{"compound": "4H-SiC", "system": "complex formed by a Sc dopant on a Si site and a B dopant on a C site (ScSi–BC), 4H polytype, charge -1, spin 1/2, on the hexagonal site of C and the quasi-cubic site of Si, about Cs symmetry, nucleus: Si with 3 C at 1.88 to 1.89 Å and 1 B at 1.90 Å, 1.9 Å from the atom with the most spin, mean of 2 alike", "method": "PBEsol on HSE06 geometries", "site spin magnetisation (Voronoi-cell integration) [electrons]": 0.013}
{"compound": "monoclinic HfO2", "space_group": "#14", "system": "complex formed by a Ta dopant on a Hf site and a Ca dopant on a Hf site (TaHf–CaHf), charge -2, spin 1/2, about C1 symmetry, nucleus: Hf with 7 O at 2.06 to 2.25 Å, 3.43 Å from the atom with the most spin", "method": "PBEsol on HSE06 geometries", "site spin magnetisation (Voronoi-cell integration) [electrons]": 0.025}
{"compound": "zinc-blende GaP", "space_group": "#216", "system": "complex formed by an interstitial H atom and a Si dopant on a Ga site (H_i–Si_Ga), charge +1, spin 1/2, about C3v symmetry, nucleus: P with 4 Ga at 2.34 to 2.36 Å, 3.56 Å from the atom with the most spin, mean of 3 alike", "method": "r2SCAN on HSE06 geometries", "remark": "this charge is never the stable one", "site spin magnetisation (Voronoi-cell integration) [electrons]": 0.014}
{"compound": "diamond cubic Si", "system": "complex formed by Te at a substitutional site and In at a substitutional site (TeSi–InSi), charge 0, spin 1/2, about C3v symmetry, nucleus: Si with 4 Si at 2.35 to 2.36 Å, 5.77 Å from the atom with the most spin, mean of 6 alike", "method": "PBEsol on HSE06 geometries", "remark": "the cell is far too small for this state", "site spin magnetisation (Voronoi-cell integration) [electrons]": 0.006}
{"compound": "Ge-I", "system": "complex formed by an interstitial H atom and Sn at a substitutional site (H_i–Sn_Ge), at the measured lattice, charge 0, spin 1/2, about C3v symmetry, nucleus: Ge with 4 Ge at 2.45 to 2.46 Å, 9.14 Å from the atom with the most spin, mean of 3 alike", "method": "r2SCAN on HSE06 geometries", "remark": "this charge is never the stable one; sensitive to the k-mesh", "site spin magnetisation (Voronoi-cell integration) [electrons]": 0.008}
{"compound": "ordered Hf0.5Zr0.5O2", "space_group": "#7", "system": "complex formed by a Ta dopant on a Hf site and a N dopant on an O site (TaHf–NO), polar orthorhombic phase, Hf and Zr in alternate (001) planes, charge -1, spin 1/2, on the O site with 2 Hf and 2 Zr at a mean 2.19 Å, about C1 symmetry, nucleus: Ta with 1 N at 2.03 Å and 6 O at 2.06 to 2.35 Å, part of the defect and with the most spin", "method": "DFT-HSE06", "site spin magnetisation (Voronoi-cell integration) [electrons]": 0.655, "local s-channel spin population (PAW-sphere projection) [electrons]": 0.087, "integrated p spin density inside the atomic PAW sphere [electrons]": 0.001, "d contribution to the site's PAW-sphere spin magnetisation [electrons]": 0.647, "N_f↑ − N_f↓ in the atom's PAW sphere [electrons]": 0.001}
{"compound": "HfSiO4", "space_group": "#141", "system": "complex formed by a N dopant on an O site and a N dopant on an O site (NO–NO), charge +1, spin 1/2, about C1 symmetry, nucleus: Hf with 7 O at 2.09 to 2.28 Å and 1 N at 2.39 Å, 3.27 Å from the atom with the most spin", "method": "PBEsol on HSE06 geometries", "remark": "a lower, rearranged state exists", "site spin magnetisation (Voronoi-cell integration) [electrons]": 0.031}
{"compound": "cubic GaAs", "system": "complex formed by a Si dopant on an As site and an O dopant on an As site (SiAs–OAs), charge -1, spin 1/2, about C1 symmetry, nucleus: Ga with 3 As at 2.46 to 2.47 Å, with the most spin", "method": "PBEsol on HSE06 geometries", "remark": "this charge is never the stable one", "site spin magnetisation (Voronoi-cell integration) [electrons]": 0.303}